First-principles data

* hydroxylated bixbyite In$_2$O$_3$(111) substrate with 3.4 × 10¹⁴ bridging OH groups/cm², surface In atom (bonded to 5 O; 1.5 Å below the adsorbate-free surface's top heavy atom) beside the adsorbed product of the step O-InMe2* + H2O → O-InMe(OH)* + CH4 (earlier: InMe3 binds at O-H and loses Me as CH4), surface coverage 0.56 nm⁻²: HSE06 ΔSCF on r2SCAN+rVV10 geometries (remark: its lab check passed, but had no case like this; the product may have lower forms) core-level In 3d5/2 binding-energy shift (relative to the substrate's own line) 0.55 eV
* clean InP(110) slab, surface In atom (bonded to 3 P, and to O of the adsorbate; 0.4 Å below the adsorbate-free surface's top heavy atom) beside intact adsorbed RuO4, surface coverage 0.68 nm⁻²: HSE06 ΔSCF on r2SCAN+rVV10 geometries (remark: its lab check passed, but had no case like this; partly dissociated, with a bond stretched by over 18%; at best metastable, as a reacted form is lower) core-level In 3d5/2 binding-energy shift (relative to the substrate's own line) -0.18 eV
* clean InAs(110) slab, In atom (in C2H6In; bonded to 2 C, and to As of the surface) of the adsorbed product of the step InMe3 → InMe2* + Me*, surface coverage 0.64 nm⁻²: HSE06 ΔSCF on r2SCAN+rVV10 geometries (remark: its lab check passed, but had no case like this; the product may have lower forms) core-level In 3d5/2 binding-energy shift (relative to the substrate's own line) 0.63 eV
* bare β-Si$_3$N$_4$ (10$\bar{1}$0) surface, In atom (in CH3In; bonded to C, and to 2 N of the surface) of reacted InMe3 (split into CH3In (on N) and 2 × CH3 (on Si)), surface coverage 0.76 nm⁻²: PBEsol ΔSCF on r2SCAN+rVV10 geometries (remark: not checked against measurements; other products may be lower) core-level In 3d5/2 binding-energy shift (relative to In bonded to 3 C in gaseous InMe3) 0.86 eV
* Si(100)-(2×1) slab with one NH$_2$ at the same end of every dimer in a row and one H at the opposite end, In atom (in C2H6In; bonded to 2 C, and to 2 N of the surface) of the adsorbed product of the step N-H* + InMe3 → N-InMe2* + CH4, surface coverage 0.85 nm⁻²: r2SCAN ΔSCF on r2SCAN+rVV10 geometries (remark: not checked against measurements; the product may have lower forms) core-level In 3d5/2 binding-energy shift (relative to In bonded to 3 C in gaseous InMe3) -2.06 eV, initial-state part of the In 3d5/2 shift (relative to In bonded to 3 C in gaseous InMe3) -0.53 eV, final-state (screening) part of the In 3d5/2 shift (relative to In bonded to 3 C in gaseous InMe3) -1.53 eV